We ran r2SCAN meta-GGA on In$_{2}$Ga$_{3}$AlAs$_{6}$ (space group P3m1, trigonal) (remark: doubtful) and found that its lattice thermal conductivity along the c axis at 300 K is 12.05 W/(m K). When BaPbTi$_{2}$O$_{6}$ (space group Pmm2, orthorhombic) is calculated with PET-OMat-S (machine-learned potential) (remark: doubtful: it relaxed to a cell whose proportions differ from the given one's by over 8%), the volume is 14.3 Å³/atom. We ran r2SCAN meta-GGA on LiRhF$_{4}$ (space group Cmmm, orthorhombic) (remark: without LO-TO splitting) and found that its highest zone-center phonon frequency is 571 cm-1. We ran r2SCAN meta-GGA on hexagonal PtSn and found that its density of states within about 0.2 eV of the Fermi level is 0.349 states/eV per atom, its mean Fermi velocity is 10.19 10⁵ m/s, its Drude plasma energy (mean over directions) is 7.450 eV, its Drude plasma energy (in the basal plane) is 8.113 eV, its Drude plasma energy (along c) is 5.906 eV and its resistivity times mean free path, ρλ (mean over directions) is 10.21 10⁻¹⁶ Ω m². We ran HSE06 hybrid DFT on InGa$_{3}$PSb$_{2}$As (space group Pmm2, orthorhombic) (-3% uniaxial strain along [001], other dimensions held) (remark: without LO-TO splitting) and found that its highest zone-center phonon frequency is 330 cm-1. When InAl$_{2}$B$_{2}$N$_{5}$ (space group Imm2, orthorhombic) (+3% uniaxial strain along [001], other dimensions held) is calculated with HSE06 hybrid DFT, the theoretical smallest direct gap is 3.298 eV, the energy relative to the unstrained cell is 11.71 meV/atom and the uniaxial stress, positive in tension is 13.57 GPa. When Sc$_{3}$GaInN$_{5}$ (space group Imm2, orthorhombic) is calculated with SevenNet-0 (machine-learned potential), the volume is 11.5 Å³/atom. When Pb$_{7}$Se$_{5}$Te$_{2}$ (space group R-3m, rhombohedral) is calculated with PET-MAD-S 1.6 (machine-learned potential) (remark: without LO-TO splitting), the highest zone-center phonon frequency is 145 cm-1.